Benchmark for 6H-SiC (P63mc)

Lattice thermal conductivity at 300 K. Calculations give 356.5 W/(m K) with r2SCAN, 414.9 W/(m K) with PET-OMAD-S+D3(BJ) (machine-learned potential), 369.8 W/(m K) with Boltzmann equation in r²SCAN, 356.3 W/(m K) with PET-OMAD-S (machine-learned potential), 358.5 W/(m K) with PBEsol and 315.2 W/(m K) with PET-OMat-S (machine-learned potential). In the lab it is 4.9 W/(cm K), or 490 W/(m K) (thermal conductivity, 6H, 300 K).

Longitudinal speed of sound. Calculations give 12.05 km/s with Tersoff (force field), 11.73 km/s with MACE-MPA-0 (machine-learned potential), 12.44 km/s with HSE06, 12.14 km/s with PBE+D3, 12.4 km/s with r2SCAN, 12.08 km/s with rev-vdW-DF2, 11.43 km/s with GFN1-xTB (tight binding), 12.09 km/s with PBEsol, 11.79 km/s with PET-OMAD-S (machine-learned potential) and 12.14 km/s with revPBE. Experiment gives 13260 m/s, or 13.26 km/s (6H, 300 K) and 13300 m/s, or 13.3 km/s (6H, 300 K, ultrasonic resonance).

Band gap. Calculations give 3.94 eV with r²SCAN0, 3.56 eV with PBE0@PBE, 2.87 eV with GW (G0W0@PBEsol), 2.06 eV with optB86b-vdW, 1.97 eV with LDA, 2.96 eV with mBJ, 2.34 eV with MS2, 3.19 eV with GW (G0W0@HSE06), 2.10 eV with PBE+D3, 2.87 eV with GW (G0W0@PBE), 2.39 eV with r2SCAN, 2.03 eV with PBE+D2, 3.24 eV with an optimally tuned hybrid and 2.27 eV with GFN1-xTB (tight binding). In the lab it is 3.03 eV (6H, 0 K, indirect), 2.9 eV (6H, 300 K, indirect), 3.0 eV (6H, 298 K) and 3.02 eV (6H, 298 K).